DFT results

W6SiAs (Pm-3), on the lattice of V6SiAs; r2SCAN; computed band-gap energy 0.0 eV
Nb4B2SnTe (P-6m2), +1.2% uniaxial strain along [11-20]; PBEsol; wavenumber of the lowest-lying optical phonon at the Brillouin zone centre (negative if imaginary) 89.30 cm⁻¹
Pb2ZnMgAs4 (I-4); rev-vdW-DF2; volume 28 Å³ per atom
MoSeTe (P-3m1); optB88-vdW; volume 24 Å³ per atom
Cs2SnSe3 (Cmcm); PBEsol; computed minimum vertical band gap 0.558 eV
AgBi3S6 (P-1), +0.8% uniaxial strain along [010]; PBEsol; wavenumber of the lowest-lying optical phonon at the Brillouin zone centre (negative if imaginary) 28.63 cm⁻¹
CoAg5 (P4/mmm); PBEsol; stiffness matrix element C33 153.7 GPa; stiffness matrix element C44 60.35 GPa; highest phonon frequency at q = 0 for the cell used in the calculation 213.3 cm⁻¹; largest local magnetic moment (spin contribution) 1.760 Bohr magnetons; Poisson's ratio from the Hill-averaged bulk and shear moduli 0.359; isotropic aggregate V_P 4.172 km/s
AlIrHfMg (F-43m); B3PW91; computed band-gap energy 2.0 eV